Bi2ScS4Cl [C2/m] by HSE -> minimum atomic pair distance r_min 2.573 Å
MoCr2WZr2 [C2/m] by PET-OMat-S (machine-learned potential) -> polycrystalline shear modulus in the Voigt-Reuss-Hill approximation 61.48 GPa, Hill Young's modulus E_H 165.3 GPa, maximum zone-centre phonon frequency ω_max of the modelled cell 319.8 1/cm, alloy formation enthalpy from the R-3m parent compounds Zr2WMo3 and Zr2WCr3 4.982 meV/atom, Poisson's ratio ν_H in the Hill approximation 0.345, polycrystalline longitudinal sound velocity 5.281 km s⁻¹
Cu2RhSc [I4/mmm], (100) surface plane, 7.3 Å thick by r²SCAN -> N(E) within ~0.2 eV of E_F 0.343 states/eV per atom
SnPb4SeTe4 [R-3m], (11-20) surface plane, 6.7 Å thick by optB88-vdW -> workfunction 4.22 eV